Computed values

Formula, Symmetry, Case, Method, Average volume per atom [A^3/atom]
orthorhombic SrPdPt2O6, "Cmmm, orthorhombic", "biaxial ε_∥ = +3%, (100) plane", HSE, 12.6
MgCdZn2S4, I-4, -, PET-OMat-S (machine-learned potential), 22.3
trigonal Ba2CdO3, "P-3m1, trigonal", -, PET-MAD-S 1.6 (machine-learned potential), 18.0
tetragonal CsSrH2F, "P4/mmm, tetragonal", -, BEEF-vdW, 23.8
trigonal SrAg2Se2, "P-3m1, trigonal", -, WC, 23.8
orthorhombic ScNiRh2B2, "Cccm, orthorhombic", -, optB88-vdW, 12.1
orthorhombic CdZn2S2Se, "C222, orthorhombic", "biaxial ε_∥ = +0.5%, (001) plane", HISS, 20.2
cubic ScNbAl4, "F-43m, cubic", -, optB88-vdW, 16.8
trigonal BaLaCd2Sn2, "P-3m1, trigonal", -, MACE-MPA-0 (machine-learned potential), 31.3
orthorhombic Zr4Nb4Sn3Ge, "Amm2, orthorhombic", -, GGA-PBEsol, 20.0
orthorhombic WPd2, "Immm, orthorhombic", "biaxial ε_∥ = +2%, (001) plane", PET-MAD-S 1.6 (machine-learned potential), 15.3
orthorhombic PdAgO2, "Pmmm, orthorhombic", "biaxial ε_∥ = +1%, (001) plane", HSE, 13.7
tetragonal Ir8CoRu, "P4/m, tetragonal", -, GGA-PBEsol, 13.6
hexagonal Ti2Cu3Ag, "P-6m2, hexagonal", -, EAM (force field), 15.2
Lu2TeSeH2, P-6m2, 1 + 1 superlattice, GGA-PBEsol, 16.2
Zr2Ru3In, P4/mmm, -, TM, 16.9